Computed values

Formula & Space group & Theory & Remark & E$_{mix}$ (ref. TaSe$_2$ and NbSe$_2$, both R3m) [meV/atom] \\
\hline
rhombohedral TaNb$_3$Se$_8$ (tantalum niobium selenide) & R3m & HSE06+D3(BJ) & doubtful: the cell and its end members may not have kept one structure & -7.557 \\